Calculated properties

YMo2SbO9 [C2/c], interstitial H by HSE06 hybrid DFT -> (+1/0) thermodynamic transition level above the valence band edge 2.73 eV, (+1/0) thermodynamic transition level below the conduction band edge 1.50 eV, (0/-1) thermodynamic transition level above the valence band edge 3.52 eV, (0/-1) thermodynamic transition level below the conduction band edge 0.70 eV
zinc-blende GaAs [F-43m], B on Ga's site next to O on As's site by HSE06 hybrid DFT (remark: B_Ga–O_As(-3) has rearranged away from the named sites) -> (-1/-3) thermodynamic transition level above the valence band edge 1.17 eV, (-1/-3) thermodynamic transition level below the conduction band edge 0.18 eV
zinc-blende cadmium telluride [F-43m, No. 216], Sb incorporated on the Te sublattice by HSE06 hybrid DFT (remark: further charges may be stable) -> (+1/0) thermodynamic transition level above the valence band edge 0.07 eV, (+1/0) thermodynamic transition level below the conduction band edge 1.51 eV, (0/-1) thermodynamic transition level above the valence band edge 0.43 eV, (0/-1) thermodynamic transition level below the conduction band edge 1.15 eV; vs expt.: CdTe (F-43m): defect level above the valence band 0.28 eV (single crystal, for Sb, acceptor, Sb on Te site, Hall effect), defect level above the valence band 103 meV (single crystal, for Sb, acceptor, Te site, (0/-), temperature-dependent Hall)
huntite-type lanthanum iron borate(11-23), top layer O, then 2 O and LaO and, on the other side, top layer 3 O, then B by r2SCAN+U -> surface energy γ̄ (mean of top and bottom surfaces) 1.01 J/m², offset of occupied surface levels above the VB edge 0.56 eV, E_CBM − ESS (lowest unoccupied surface state) 0.59 eV, isotropic part of the mean tensile surface stress 1.1 N/m